According to DFT-r2SCAN, tetragonal GdFe2Ge2 in No. 139 has an average interband ε₂ between 800 and 2500 nm of 25.